Simulation summary

ordered Si0.5Ge0.5 in F-43m, #216, recoiling Ge atom, individual trajectory, 144-atom cell, T = 0 K, struck atom bound to 4 Si atoms and given 11.9 eV of kinetic energy, directed about 3° from [-1-1-1] and 3° from the direction of a bonding partner, Si atom 2.4 Å forward along the recoil axis at a lateral offset of 0.1 Å by r²SCAN molecular dynamics → E_kin of the PKA at 7.07 fs 10.49 eV, E_kin of the PKA at 9.2 fs 9.36 eV, E_kin of the PKA at 13.92 fs 5.98 eV, E_kin of the PKA at 19.23 fs 2.75 eV, E_kin of the PKA at 26.51 fs 1.00 eV, E_kin of the PKA at 40.28 fs 0.31 eV
Si in Fd-3m, #227, recoiling Si atom, 144-atom simulation box at 0 K, one trajectory at recoil energy 13.1 eV, 4 bonded Si neighbours, knock-on along [-0.46 -1 -0.53] at 60° to the direction towards one of them, Si atom 4.4 Å forward along the recoil axis and 0.8 Å off it by r²SCAN molecular dynamics → E_kin of the PKA at 37.62 fs 3.10 eV, E_kin of the PKA at 55.17 fs 1.54 eV
Si3N4, recoiling N atom, one simulation in a 182-atom β-Si3N4 cell at 0 K, 17.2 eV transferred to an atom outside the threefold axes with 3 bonds to Si, momentum tilted approx. 3° from [-1010] and 55° from the direction of a bonded neighbour, N atom at forward distance 4.1 Å and lateral offset 0.5 Å by r²SCAN molecular dynamics → E_kin of the PKA at 26.73 fs 2.45 eV, E_kin of the PKA at 39.31 fs 1.45 eV, E_kin of the PKA at 60.37 fs 0.21 eV, E_kin of the PKA at 88.11 fs 0.85 eV, E_kin of the PKA at 130.75 fs 0.20 eV, E_kin of the PKA at 195.06 fs 0.08 eV
Al2O3, recoiling O atom, corundum structure, PKA coordinated by 4 Al, 190-atom supercell, T = 0 K, recoil direction about 3° from [-1010] and 48° from the direction to a bonded neighbor, impact parameter 0.1 Å with the O atom 2.5 Å ahead, single trajectory at a PKA energy of 22.6 eV by r²SCAN molecular dynamics → E_kin of the PKA at 27.65 fs 0.19 eV, E_kin of the PKA at 41.48 fs 0.38 eV, E_kin of the PKA at 64.08 fs 0.19 eV, E_kin of the PKA at 93.27 fs 0.24 eV, E_kin of the PKA at 141.24 fs 0.07 eV, E_kin of the PKA at 208.74 fs 0.05 eV
GaAs in F-43m, #216, recoiling As atom, 144-atom simulation box at 0 K, one trajectory at recoil energy 22.6 eV, 4 bonded Ga neighbours, knock-on along [-0.2 -1 -0.57] at 29° to the direction towards one of them, Ga atom 2.1 Å forward along the recoil axis and 1.2 Å off it by r²SCAN molecular dynamics → E_kin of the PKA at 679.65 fs 0.07 eV, E_kin of the PKA at 1012.28 fs 0.39 eV
HfO2, recoiling O atom, monoclinic baddeleyite structure, axes a < b < c, β = 99°, bonded to 3 Hf, 192-atom cell at 0 K, kicked about 3° off the line of one of its bonds, away from that neighbour, 33° from pointing at a bonded neighbour, 112° from the c axis, on a line that passes 1.0 Å from the O atom 2.3 Å ahead, one trajectory after a recoil of 29.7 eV by r²SCAN molecular dynamics → E_kin of the PKA at 28.08 fs 4.82 eV, E_kin of the PKA at 41.54 fs 1.84 eV, E_kin of the PKA at 63.54 fs 0.09 eV, E_kin of the PKA at 93.88 fs 0.14 eV, E_kin of the PKA at 139.16 fs 0.13 eV, E_kin of the PKA at 207.87 fs 0.09 eV
SiO2, recoiling Si atom, α-quartz structure, bonded to 4 O, 180-atom cell at 0 K, kicked along [0.5 0.5 -1 -0.51], 36° from pointing at a bonded neighbour, on a line that passes 0.7 Å from the O atom 3.4 Å ahead, one trajectory after a recoil of 39.1 eV by r²SCAN molecular dynamics → E_kin of the PKA at 37.69 fs 3.10 eV, E_kin of the PKA at 54.48 fs 0.89 eV, E_kin of the PKA at 82.16 fs 0.19 eV, E_kin of the PKA at 123.55 fs 3.30 eV, E_kin of the PKA at 183.43 fs 0.33 eV, E_kin of the PKA at 275.5 fs 0.09 eV
MgO in Fm-3m, #225, recoiling O atom, one 24.8 eV recoil event along [-0.24 -0.73 1] in a 184-atom cell at 0 K, 6-fold coordinated by Mg, launched 37° from the vector to a bonded neighbour, initial line of flight passing 0.7 Å from the O atom 2.9 Å ahead by r²SCAN molecular dynamics → E_kin of the PKA at 2.6 fs 23.45 eV, E_kin of the PKA at 3.91 fs 21.59 eV, E_kin of the PKA at 5.92 fs 17.34 eV, E_kin of the PKA at 8.86 fs 11.70 eV, E_kin of the PKA at 12.38 fs 8.59 eV, E_kin of the PKA at 18.9 fs 5.37 eV
AlN in P63mc, recoiling N atom, wurtzite structure, bonded to 4 Al, 192-atom cell at 0 K, kicked along [0.11 0.08 -0.19 -1], 10° from pointing at a bonded neighbour, on a line that passes 0.3 Å from the Al atom 1.9 Å ahead, one trajectory after a recoil of 51.4 eV by r²SCAN molecular dynamics → E_kin of the PKA at 294.3 fs 0.23 eV
SiC in P6_3mc, #186, recoiling Si atom, polytype 4H, site: one of the inequivalent positions, coordination: 4 C, cell: 192 atoms at 0 K, recoil: ≈3° off a bond axis and away from that neighbor, angle to closest bond direction: 69°, angle to c: 69°, impact parameter: 1.6 Å to C lying 3.2 Å ahead, recoil energy: 24.8 eV, one run by r²SCAN molecular dynamics → E_kin of the PKA at 38.94 fs 0.73 eV, E_kin of the PKA at 55.05 fs 0.06 eV, E_kin of the PKA at 84.29 fs 0.02 eV, E_kin of the PKA at 123.28 fs 0.39 eV, E_kin of the PKA at 185.01 fs 0.17 eV, E_kin of the PKA at 275.99 fs 0.04 eV
Ge in Fd-3m, recoiling Ge atom, bonded to 4 Ge, 144-atom cell at 0 K, kicked along [-1 -0.32 -0.49], 54° from pointing at a bonded neighbour, on a line that passes 0.6 Å from the Ge atom 4.7 Å ahead, one trajectory after a recoil of 14.3 eV by r²SCAN molecular dynamics → E_kin of the PKA at 58.34 fs 3.59 eV, E_kin of the PKA at 91.8 fs 1.39 eV, E_kin of the PKA at 133.47 fs 0.27 eV, E_kin of the PKA at 200.97 fs 0.26 eV, E_kin of the PKA at 298.44 fs 0.27 eV, E_kin of the PKA at 447.39 fs 0.06 eV